Calculated properties

Ba2ZrTiSe6 [Fm-3m] | r2SCAN meta-GGA | crystal density: 5.381 g cm⁻³ | mean nearest-neighbor separation: 2.759 angstrom | a: 10.31 angstrom | average of the 2 shortest interatomic distances from the Se site: 2.577 angstrom
La3Al [I4/mmm] | GGA-PBEsol | crystal density: 6.412 g cm⁻³ | mean nearest-neighbor separation: 3.406 angstrom | a: 4.816 angstrom | unit-cell parameter c: 9.907 angstrom | average of the 12 shortest interatomic distances from the Al site: 3.438 angstrom [lab value: La3Al (hexagonal, P63/mmc): density 5.971 g/cm³ (X-ray density)]
ordered Sn0.5Ge0.5 [F-43m], +1.5% equibiaxial strain in (001) | GGA-PBEsol | crystal density: 5.468 g cm⁻³ | mean nearest-neighbor separation: 2.663 angstrom | minimum distance from Ge to its nearest neighbors: 2.663 angstrom | maximum distance from Ge to its first-shell neighbors: 2.663 angstrom | strain component in the direction normal to (001): -1.399 %
Hf2CO [P4/mmm] | r2SCAN meta-GGA | crystal density: 13.30 g cm⁻³ | mean nearest-neighbor separation: 2.285 angstrom | a: 3.243 angstrom | unit-cell parameter c: 4.569 angstrom | average of the 6 shortest interatomic distances from the Hf site: 2.290 angstrom
AlSbO3 [R3m] | r2SCAN meta-GGA | crystal density: 5.761 g cm⁻³ | mean nearest-neighbor separation: 1.891 angstrom | a: 5.387 angstrom | unit-cell parameter c: 6.770 angstrom | average of the 6 shortest interatomic distances from the Al site: 1.939 angstrom
TiNi3Pt [Cm] | r2SCAN meta-GGA | crystal density: 11.27 g cm⁻³ | mean nearest-neighbor separation: 2.510 angstrom | a: 8.194 angstrom | b-axis lattice constant: 3.659 angstrom | unit-cell parameter c: 5.786 angstrom | β (conventional cell): 134.6 °
CrNiSe2 [P-31m] | GGA-PBEsol (remark: not the ground state) | crystal density: 7.053 g cm⁻³ | mean nearest-neighbor separation: 2.507 angstrom | a: 6.306 angstrom | unit-cell parameter c: 5.510 angstrom | average of the 6 shortest interatomic distances from the Ni site: 2.510 angstrom
La2Zn3NiAl2 [P3m1] | r2SCAN meta-GGA | crystal density: 5.865 g cm⁻³ | mean nearest-neighbor separation: 2.651 angstrom | a: 4.312 angstrom | unit-cell parameter c: 10.31 angstrom | average of the 10 shortest interatomic distances from the Zn site: 2.885 angstrom
LiYRhAs [F-43m] | r2SCAN meta-GGA | crystal density: 6.930 g cm⁻³ | mean nearest-neighbor separation: 2.772 angstrom | a: 6.401 angstrom | average of the 8 shortest interatomic distances from the As site: 2.772 angstrom
Li3ScAs2 [P-3m1] | r2SCAN meta-GGA | crystal density: 3.743 g cm⁻³ | mean nearest-neighbor separation: 2.557 angstrom | a: 4.128 angstrom | unit-cell parameter c: 6.481 angstrom | average of the 6 shortest interatomic distances from the Sc site: 2.847 angstrom
Zr2WTi3 [R-3m] | r2SCAN meta-GGA | crystal density: 7.434 g cm⁻³ | mean nearest-neighbor separation: 2.750 angstrom | a: 5.687 angstrom | unit-cell parameter c: 12.20 angstrom | average of the 6 shortest interatomic distances from the Ti site: 2.767 angstrom
TiTa5C6 [P-3m1] | r2SCAN meta-GGA | crystal density: 12.94 g cm⁻³ | mean nearest-neighbor separation: 2.218 angstrom | a: 3.143 angstrom | unit-cell parameter c: 15.37 angstrom | average of the 6 shortest interatomic distances from the Ti site: 2.203 angstrom